[r²SCAN] RuThAsN [P4/nmm, tetragonal]: share of the equilibrium shape on {001} = 10 %
[r²SCAN] Ti3Si [P42/n]: share of the equilibrium shape on {001} = 1.8 %
[r2SCAN+rVV10] CuYSb2 [P4/nmm, tetragonal]: share of the equilibrium shape on {001} = 7.7 %
[r2SCAN+rVV10] Sn4RuLi [I4/mcm, tetragonal]: share of the equilibrium shape on {001} = 10 %
[r2SCAN+rVV10] BiGa2As [I-42d, tetragonal]: share of the equilibrium shape on {001} = 0.0 %
[r²SCAN] Ag2Gd [I4/mmm, tetragonal]: share of the equilibrium shape on {001} = 4.3 %
[r2SCAN+rVV10] Ti2Ca2BaO7 [I4/mmm, tetragonal]: share of the equilibrium shape on {001} = 28.8 %
[r2SCAN+rVV10] ThSiSe [I4/mmm, tetragonal]: share of the equilibrium shape on {001} = 48.2 %
[r2SCAN+rVV10] IrLiGe4 [I4/mcm, tetragonal]: share of the equilibrium shape on {001} = 10.6 %
[r²SCAN] B11 AgTi: share of the equilibrium shape on {001} = 33.5 %
[r2SCAN+rVV10] MnNa2O3 [C2/m, monoclinic], face: (0 0 1): share of the equilibrium shape on {001} = 1 %
[PBEsol] LaRh2Ga2 [P4/nmm], face: (0 0 1): share of the equilibrium shape on {001} = 3 %